Within HSE06, TlFeO3 in Pnma is found to have a magnitude of the largest Fe magnetic moment within atomic spheres of 4.02 Bohr magnetons.
MgGa6Al3 in P21/m was studied in r2SCAN, where its maximum ρλ over the transport axes equals 10.0 ×10⁻¹⁶ Ω m².
La2IrAgAu in P4/nmm was studied in r2SCAN, where its imaginary part of the interband dielectric function at 3 eV equals 13 and its imaginary part of the interband dielectric function at 5 eV equals 7.4.
Within r2SCAN+U, NaLi2MnO4 in Pmn21 is found to have an electron band mass of 5.70 m_e.
Within r2SCAN, MgSe2O7 in P-1 is found to have a 44 component of the elastic stiffness tensor in Voigt notation of 22.9 GPa, a 55 component of the elastic stiffness tensor in Voigt notation of 26.0 GPa, a 66 component of the elastic stiffness tensor in Voigt notation of 16.1 GPa, a 14 component of the elastic stiffness tensor in Voigt notation of 0.9 GPa, a 15 component of the elastic stiffness tensor in Voigt notation of 1.3 GPa and a 16 component of the elastic stiffness tensor in Voigt notation of -12.7 GPa.
Within r2SCAN, K3IrF8 in I4/mmm is found to have an E_form of -2.37 eV atom⁻¹.
Sc12TiAl3 in P4/mmm was studied in r2SCAN, where its relative change in magnetic moment per unit volumetric strain, (dM/M)/(dV/V) equals 1.20 and its hydrostatic bulk modulus equals 63.6 GPa.
Within r2SCAN, CrCo4Ni in P4/mmm is found to have an imaginary part of the interband dielectric function at 3 eV of 20 and an imaginary part of the interband dielectric function at 5 eV of 4.9.
Within r2SCAN, Ca8MgPt2 in C2/m is found to have a maximum ρλ over the transport axes of 28.1 ×10⁻¹⁶ Ω m².
Within r2SCAN+U, Ba2CuUO6 in I4/m is found to have a maximum spin moment within an atomic sphere of 0.69 Bohr magnetons.
SrCo3O(PO4)3 in P21/m was studied in r2SCAN+U, where its average volume of strontium atoms by Bader partitioning equals 16.5 Å3, its average volume of cobalt atoms by Bader partitioning equals 8.2 Å3, its average volume of phosphorus atoms by Bader partitioning equals 2.8 Å3 and its average volume of oxygen atoms by Bader partitioning equals 14.4 Å3.
Bi2TeSeI2 in Pm was studied in r2SCAN+rVV10, where its effective electron mass in the b direction equals 0.19 m_e, its electron effective mass m_e* at 9° from c equals 0.23 m_e and its m_e* at 9° from the (100) plane normal equals 1.1 m_e.